the (22-43)[1-100] symmetric tilt grain boundary in hcp Ru by r2SCAN => minimum Ru-Ru internuclear distance 2.35 Å